Simulation summary

Compound & System & Functional & Remark & Result \\
\hline
hydrogenated amorphous SiC with 42 atomic percent hydrogen (simulated as Si$_{40}$C$_{44}$H$_{60}$) & one CH4 molecule, at one cell's bottleneck, centred 1.1 Å from the nearest atom of the undisturbed glass, closest contact H to H 1.73 Å, at the transition state & r²SCAN+rVV10 & the glass is a bond-switching model & ω$_{harm}$ of the guest (highest mode, fixed host) 3300 cm^-1; 2nd highest guest harmonic frequency in the frozen-host approximation 3180 cm^-1; 3rd highest harmonic frequency of the guest (host atoms fixed) 3140 cm^-1; rigid-host harmonic frequency ω of guest mode 4 (in descending order of frequency) 3030 cm^-1; rigid-host harmonic frequency ω of guest mode 5 (in descending order of frequency) 1570 cm^-1; rigid-host harmonic frequency ω of guest mode 6 (in descending order of frequency) 1550 cm^-1 \\
amorphous SiBCN with 8 at.% H (Si$_{28}$B$_{24}$N$_{54}$C$_8$H$_{10}$ model) & one CH4 molecule, at one cell's lowest site, centred 3.06 Å from the nearest atom of the undisturbed glass, closest contact H to B 2.61 Å, at rest & r²SCAN+rVV10 & the glass is a bond-switching model; bonds of the glass change; for the intact gas, which may also react with the glass; counted from a lower form of the glass & rigid-host harmonic frequency ω of guest mode 13 (in descending order of frequency) 150 cm^-1; rigid-host harmonic frequency ω of guest mode 14 (in descending order of frequency) 140 cm^-1; rigid-host harmonic frequency ω of guest mode 15 (in descending order of frequency) 110 cm^-1 \\
SiO$_2$ (amorphous, densified) & one triplet O2 molecule, at one cell's lowest site, centred 2.57 Å from the nearest atom of the undisturbed glass, closest contact O to O 2.79 Å, at rest & r²SCAN+rVV10 & the glass is a bond-switching model; the search can miss sites where the gas takes an electron or reacts & ω$_{harm}$ of the guest (highest mode, fixed host) 1630 cm^-1; 2nd highest guest harmonic frequency in the frozen-host approximation 170 cm^-1; 3rd highest harmonic frequency of the guest (host atoms fixed) 160 cm^-1; rigid-host harmonic frequency ω of guest mode 4 (in descending order of frequency) 140 cm^-1; rigid-host harmonic frequency ω of guest mode 5 (in descending order of frequency) 120 cm^-1; rigid-host harmonic frequency ω of guest mode 6 (in descending order of frequency) 60 cm^-1 \\
porous OSG (SiCOH) with CH3/Si = 2/3 (Si$_{27}$C$_{18}$O$_{45}$H$_{54}$ cell) & one He atom, at one cell's bottleneck, centred 2.95 Å from the nearest atom of the undisturbed glass, closest contact He to H 2.96 Å, at the transition state & r²SCAN+rVV10 & the glass is a bond-switching model & ω$_{harm}$ of the guest (highest mode, fixed host) 70 cm^-1 \\